When a nanosheet of HfSTe (in-plane εxx = εyy = +2.4%) is calculated with LDA+SOC, the E_vac − EF is 4.89 eV.
When a nanosheet of Nb2Ta2TeSe7 is calculated with PBEsol (remark: doubtful), the E_vac − EF is 4.88 eV.
We ran RPBE on a sheet of Cr3S4 and found that its E_vac − EF is 5.17 eV.
When a sheet of ZrSnSe2Te2 is calculated with PBEsol, the E_vac − EF is 5.41 eV.
When a sheet of HfVS2Se2 is calculated with PBEsol (remark: doubtful), the E_vac − EF is 5.41 eV.
When a sheet of ZrMoS4 is calculated with LDA, the E_vac − EF is 6.33 eV.
We ran WC on a sheet of AlGaMgS4 (remark: doubtful) and found that its E_vac − EF is 7.28 eV.
When a nanosheet of tungsten ditelluride (uniaxial strain of +3% in the sheet plane, transverse to the shortest primitive vector) is calculated with optB86b-vdW, the E_vac − EF is 4.48 eV.